First-principles data

P at the Σ7 (321)[-111] symmetric tilt grain boundary in bcc Mo, one solute atom per 0.93 nm²; DFT-r2SCAN (remark: not checked against measurements); energy change on moving the solute from a substitutional site in bulk Mo to its most stable site on either fracture surface: -2.78 eV